First-principles data

When ScAl2N3 (I-4m2) (in the GaAl2N3 lattice) is calculated with DFT (PBEsol), the CBM effective mass is 0.45 m₀.

We ran DFT (PBEsol) on AlB2-type zirconium diboride (+0.8% uniaxial deformation along [11-20]) and found that its electron-phonon coupling constant λ is 0.116 and its average distance an electron travels between collisions at room temperature is 50.04 nm.

When MoSiC2 (P6_3mc) is calculated with DFT (r2SCAN), the density ρ is 5.283 g cm⁻³, the average distance from each atom to its closest neighbor is 1.930 Å, the cell length a is 3.106 Å, the c-axis length is 11.14 Å and the average nearest-neighbor distance at the 4-coordinate Mo site is 2.048 Å.

We ran DFT (PBEsol) on ZrTiNb2N4 (I-4m2) and found that its bulk modulus K is 307 GPa.